Calculated properties

Within DFT (LDA), BaSrCa2P2O [I4mm, No. 107] is found to have a theoretical E_gap of 0.54 eV. Within M08-SO, B2NP [I-42d] (at 3 GPa) is found to have a theoretical E_gap of 5.84 eV. Within hybrid DFT (HSE06), SrHgIn2Ge (strontium mercury indium germanide) [I4mm, No. 107] (-0.8% biaxial strain in the (110) plane) is found to have a theoretical E_gap of 0.00 eV. intermetallic Pd2AgGa [P4/mmm, No. 123] was studied in vdW-DF3-opt2, where its theoretical E_gap equals 0.00 eV. Within r2SCAN+D3(BJ)-ATM+SOC, intermetallic HfTaZn [Ima2, No. 46] is found to have a theoretical E_gap of 0.00 eV. AlTeAt [P-1, No. 2] was studied in rVV10, where its theoretical E_gap equals 0.98 eV. In3Ga3Sb2AsP3 [Cm, No. 8] was studied in r2SCAN+D3(BJ)-ATM, where its theoretical E_gap equals 0.35 eV. Within PBE0-1/3, In7AlP8 (indium aluminum phosphide) [R3m, No. 160] is found to have a theoretical E_gap of 2.72 eV.